formula  case  functional  remark  leading-edge position of the O K-edge XAS at σ_abs = 0.25 Mb [eV]  O K-edge XAS centroid (528–548 eV) [eV]  photon energy of the 1st of 2 absorption maxima at the oxygen K edge [eV]  E_peak (O K-edge XAS, 2nd of 2 peaks) [eV]
InGaZnO₄ (amorphous, quench rate = 3 K/ps)  mean spectrum of 8 random O atoms, pristine, quenched model 2, 1 eV broadening, energies calibrated against the measured ZnO peak  LAK with a full core hole on r2SCAN geometries  such values missed their lab check; a learned potential made the glass  531.87  538.31  534.1  537.8